1. ScTi3Ga3 (P63/m): r2SCAN meta-GGA states at the Fermi level per eV per atom of its element (Sc 3d) 0.51, states at the Fermi level per eV per atom of its element (Ti 3d) 0.76, states at the Fermi level per eV per atom of its element (Ga 4s) 0.010, states at the Fermi level per eV per atom of its element (Ga 4p) 0.13
2. hexagonal Hf₂Mn₃Ge (#194): r2SCAN meta-GGA states at the Fermi level per eV per atom of its element (Hf 5d) 0.42, states at the Fermi level per eV per atom of its element (Mn 3d) 0.46, states at the Fermi level per eV per atom of its element (Ge 4s) 0.008, states at the Fermi level per eV per atom of its element (Ge 4p) 0.14
3. monoclinic Tl₂ThPuSe₄ (#10): r²SCAN+rVV10 states at the Fermi level per eV per atom of its element (Se 4p) 0.026
4. orthorhombic CuMnHfSe₄ (#74): r2SCAN meta-GGA states at the Fermi level per eV per atom of its element (Cu 3d) 0.25, states at the Fermi level per eV per atom of its element (Mn 3d) 0.35, states at the Fermi level per eV per atom of its element (Hf 5d) 0.16, states at the Fermi level per eV per atom of its element (Se 4p) 0.30
5. rhombohedral Sc₃Hf₄ZrN₈ (#166): r2SCAN meta-GGA states at the Fermi level per eV per atom of its element (Sc 3d) 0.31, states at the Fermi level per eV per atom of its element (Hf 5d) 0.37, states at the Fermi level per eV per atom of its element (Zr 4d) 0.57, states at the Fermi level per eV per atom of its element (N 2p) 0.083
6. Pr8CoGa3 (P63mc): r2SCAN meta-GGA states at the Fermi level per eV per atom of its element (Pr 5d) 0.30, states at the Fermi level per eV per atom of its element (Co 3d) 0.16, states at the Fermi level per eV per atom of its element (Ga 4s) 0.010, states at the Fermi level per eV per atom of its element (Ga 4p) 0.16
7. Fe2Rh5Al (Pbam): r2SCAN meta-GGA states at the Fermi level per eV per atom of its element (Fe 3d) 0.27, states at the Fermi level per eV per atom of its element (Rh 4d) 0.72, states at the Fermi level per eV per atom of its element (Al 3p) 0.13
8. hexagonal La₃PdSn₃Ge₂ (#189): r2SCAN meta-GGA states at the Fermi level per eV per atom of its element (Ge 4p) 0.30